{"formula": "low-density a-InGaZnO4 (ρ = 4.75 g/cm³)", "case": "Ga atom (neighbours O at 1.79, 1.82, 1.83 and 1.96 Å; nearest metal Zn at 3.17 Å; 2.59 Å from the defect) at interstitial H (charge +1; as a hydroxyl; nearest metals Zn at 2.5 Å, In at 2.6 Å, Ga at 2.6 Å, Zn at 2.6 Å and Zn at 2.8 Å)", "xc": "r2SCAN", "remark": "such values missed their lab check; a learned potential made the glass; includes a lasting rearrangement of the glass", "⁷¹Ga C_Q [MHz]": 23.1, "EFG asymmetry parameter η": 0.76}
{"formula": "Ga2O3 in the amorphous phase", "case": "Ga atom (bonded to 5 O; 3.88 Å from the defect) at an O vacancy (charge +2; the missing O was bonded to 3 Ga; nearest metals Ga at 2.2 Å, Ga at 2.3 Å, Ga at 2.7 Å, Ga at 3.3 Å and Ga at 3.8 Å)", "xc": "LAK on r²SCAN geometries", "remark": "such values missed their lab check; a learned potential made the glass", "⁷¹Ga C_Q [MHz]": 18.6}